We ran r²SCAN on Ag2SrGeCl6 (space group R3, no. 146) and found that its mean electron mass is 1.11 m_e.
When NaInGeO4 (space group I-4) is calculated with HSE06, the mean electron mass is 0.42 m_e.
We ran GGA-PBEsol on NaKTe (space group F-43m) and found that its mean electron mass is 0.25 m_e.
When GaGe2P (space group I-42d, no. 122) is calculated with HSE06, the mean electron mass is 0.15 m_e.
We ran GGA-PBEsol on KFe2IO6 (space group R3) (remark: doubtful: two programs disagree under PBEsol) and found that its mean electron mass is 6.75 m_e.
When CaMgSi2N4 (space group I-4) is calculated with HLE17, the mean electron mass is 0.38 m_e.
When Sr2BiSbO6 (space group R-3, no. 148) is calculated with r²SCAN, the mean electron mass is 0.47 m_e.
When half-Heusler TiIrSb (space group F-43m) is calculated with WC, the mean electron mass is 0.63 m_e.